Computed values

Sn<sub>2</sub>As<sub>2</sub>Te<sub>5</sub> (space group P-3m1), substitutional Bi impurity at the Te site (next to 3 As), sublattice concentration 1/20 | HSE06 hybrid DFT (remark: doubtful: it includes the strain energy of another functional's geometry) | ΔE<sub>sub</sub> -0.02 eV